Calculated properties

| compound | symmetry | system | functional | remark | result |
|---|---|---|---|---|---|
| PtNiMn2S4O16 | C2/m | - | GGA-PBEsol | - | volume 12.0 Å³/atom |
| PbFI | P4/nmm | sheet, 1 layer | HSEsol | - | ionization energy 7.19 eV |
| FrRb2Br3 | P-3m1 | (10-10) surface, 8.6 Å film | GGA-PBEsol | - | ionization energy 4.94 eV |
| Pd4Sr2Ge3Si | P-4m2 | substitutional Au on the Pd site (Au(Pd)) (site 3 of 3), substitution level 1/16 | HSE | doubtful: it includes the strain energy of another functional's geometry | substitution energy 0.73 eV |
| BiNbTi6 | Amm2 | substitutional Pb on the Bi site (Pb(Bi)), substitution level 1/4 | r²SCAN | - | lattice constant a 4.515 Å; lattice constant b 6.751 Å; lattice constant c 9.475 Å; mean distance from the doped site to its 14 nearest neighbours 3.104 Å; change in volume per atom -0.159 % |
| MgPb3S3Se | Cm | - | MACE-MPA-0 (machine-learned potential) | - | energy of formation -0.71 eV/atom |
| Sn2CuAuPd | P3m1 | - | HSE | doubtful: it includes the strain energy of another functional's geometry | energy of formation -0.26 eV/atom |
| Sn2AuPd9 | P4/mmm | neutral vacancy on the Pd sublattice (V(Pd)) (site 1 of 4), 24 atoms per supercell | MS1 | - | density of states within about 0.4 eV of the Fermi level 0.765 states/eV per atom |
| Eu4Zn7CuGa8 | I-42m | - | HSE | not the ground state; doubtful: it includes the strain energy of another functional's geometry | energy of formation -0.35 eV/atom |
| Sc2TeSe | R-3m | - | GGA-PBEsol | - | elastic Debye temperature 306.2 K |
| Sn3Pd2RhY3 | P31m | substitutional Bi on the Sn site (Bi(Sn)), substitution level 1/9 | DFT-LDA | - | density of states within about 0.4 eV of the Fermi level 0.494 states/eV per atom |
| MnSc3C3 | Cmcm | (001) surface, 4.7 Å slab | r²SCAN | - | density of states within about 0.2 eV of the Fermi level 0.750 states/eV per atom |
| CoHfGe | P-62c | neutral Ge antisite on the Co site (Ge(Co)) (next to 3 Ge and 6 Hf), 36 atoms per supercell | HSE | - | density of states within about 0.4 eV of the Fermi level 0.209 states/eV per atom |
| BiZn2Au10 | P-1 | neutral vacancy on the Zn sublattice (V(Zn)), 26 atoms per supercell | r²SCAN | - | density of states within about 0.4 eV of the Fermi level 0.341 states/eV per atom |
| Ni3Pd2Co2 | Imm2 | (110) surface, 10.4 Å slab | EAM (force field) | - | surface energy 1.64 J/m2 |
| BaPt2GeBi | P2_1/m | (100) surface, 9.5 Å slab | r²SCAN+SOC | - | work function 3.44 eV |
| CoRuMoTi3 | P4mm | neutral Co antisite on the Ru site (Co(Ru)), 24 atoms per supercell | r²SCAN+rVV10 | - | density of states within about 0.4 eV of the Fermi level 0.759 states/eV per atom |
| InSbSe3 | Pnma | (100) surface, 5.0 Å slab | PET-OMAD-S (machine-learned potential) | - | surface energy 0.20 J/m2 |
| AuBaO2 | P6_3/mmc | substitutional F on the O site (F(O)), substitution level 1/16 | GGA-PBEsol | - | substitution energy -2.10 eV |
| CdZn5O6 | P31m | - | B1WC | - | theoretical widest gap near the Fermi level 1.817 eV; theoretical gap between filled and empty levels 1.817 eV |
| AlTi8C4 | I4/m | neutral vacancy on the Ti sublattice (V(Ti)) (site 1 of 2), vs. pure elements, 26 atoms/cell | PET-MAD-S 1.6 (machine-learned potential) | - | defect formation energy 4.26 eV |
| iridium | - | (0001) surface slab, roughly 13 angstroms thick | HISS+SOC | - | theoretical band gap 0.00 eV |
| Sr3NBi | P6_3/mmc | (11-20) surface, 7.2 Å slab | r²SCAN | - | mean distance to the nearest neighbour 2.673 Å; distance between the film's outermost nuclei 6.340 Å; shortest distance between two atoms 2.402 Å |
| RhCoBaGe2 | I-4m2 | (100) surface, 6.1 Å slab | r²SCAN | - | work function 3.33 eV |
| CuLi4NBr2 | Immm | (100) surface, 9.1 Å slab | HSE | doubtful: it includes the strain energy of another functional's geometry | surface energy 0.74 J/m2 |
| silver antimony telluride | I4_1/amd | substitutional Pb on the Sb site (Pb(Sb)), substitution level 1/8 | GAM | doubtful | substitution energy -0.40 eV |
| CrB-type VB | Cmcm | (100) surface, 6.0 Å film | r²SCAN | - | mean distance to the nearest neighbour 1.948 Å; distance between the film's outermost nuclei 4.488 Å; shortest distance between two atoms 1.710 Å |
| WNb2TaS8 | P-6m2 | neutral vacancy on the S sublattice (V(S)) (site 3 of 4), 48 atoms per supercell | optB88-vdW | - | density of states within about 0.4 eV of the Fermi level 0.454 states/eV per atom |
| CuPdMgO4 | Imma | neutral Mg antisite on the Pd site (Mg(Pd)), 28 atoms per supercell | r²SCAN | - | mean outward shift of the defect site's first shell of neighbours 0.059 Å; largest shift of a host atom 0.231 Å |
| BaIr8P4 | P-1 | S substituting for P, 1 in 8 | HSE | - | substitution energy 1.36 eV |
| NiTa6Ge2 | P-62m | - | PET-OMat-S (machine-learned potential) | - | elastic constant C44 92.06 GPa; highest zone-centre vibration of the computed cell 251.2 cm⁻¹; Poisson's ratio (Hill average) 0.315; longitudinal speed of sound in a polycrystal 4.614 km/s; transverse speed of sound in a polycrystal 2.396 km/s; elastic Debye temperature 312.2 K |
| SnPb4S4Se | C2 | substitutional In on the Sn site (In(Sn)), substitution level 1/5 | r²SCAN | doubtful: the cells may differ in a second way, such as a distortion that only some of them made, so their differences needn't come from the stated change | change in volume per atom 0.013 % |